{"formula": "Sr2Au3Al6", "sg": "P-62m", "xc": "PET-OMAD-S (machine-learned potential)", "frequency of the lowest Γ-point optical mode (negative values denote imaginary frequencies) [1/cm]": 63.45}
{"formula": "InGa4Al2As7", "sg": "R3m", "case": "neutral As vacancy (site 2 of 7), 42-atom cell", "xc": "r2SCAN+D3(BJ)", "computed E_gap (HOMO-LUMO) [eV]": 0.000}